{"formula": "tetragonal intermetallic La3ZnIn2", "sg": "#123", "case": "under biaxial strain of +2.25% in the (001) plane, other dimensions fixed", "xc": "DFT-PBEsol", "density of states within about 0.2 eV of the Fermi energy [states/eV per atom]": 0.915, "strain energy per atom [meV per atom]": 9.267, "half-trace of the in-plane stress tensor (compression negative) [GPa]": 2.238}
{"formula": "La3Cd", "sg": "Pm-3m", "xc": "DFT-PBEsol", "remark": "doubtful", "density of states within about 0.2 eV of the Fermi energy [states/eV per atom]": 1.242, "mean Fermi velocity ⟨v_F⟩ [10⁵ m/s]": 3.224}